{"formula": "CdBeSSe", "sg": "R3m", "xc": "MS2", "ΔE_f [eV atom⁻¹]": -0.8}
{"formula": "tetragonal NbRu2Ir", "sg": "P4/mmm", "xc": "DFT-LDA", "ΔE_f [eV atom⁻¹]": -0.3}
{"formula": "FeB-type TiSi", "sg": "Pnma", "xc": "PET-OMAD-S (machine-learned potential)", "ΔE_f [eV atom⁻¹]": -0.9, "lab value": "formation enthalpy -39.2 kcal/mol (orthorhombic)"}
{"formula": "cubic Ba4SO3", "sg": "Pm-3m", "xc": "DFT-LDA", "ΔE_f [eV atom⁻¹]": -2.5}
{"formula": "CsCl-type PdCa", "sg": "Pm-3m", "xc": "r²SCAN", "ΔE_f [eV atom⁻¹]": -0.7}
{"formula": "trigonal Hf2TiN3", "sg": "P-3m1", "xc": "vdW-DF-cx", "ΔE_f [eV atom⁻¹]": -2.0}
{"formula": "tetragonal InGaB2N4", "sg": "I-4", "xc": "PW91", "remark": "doubtful: it includes the strain energy of another functional's geometry", "ΔE_f [eV atom⁻¹]": -0.6}
{"formula": "RbKMg2F6", "sg": "Fm-3m", "xc": "r²SCAN", "remark": "doubtful: it includes the strain energy of another functional's geometry", "ΔE_f [eV atom⁻¹]": -3.5}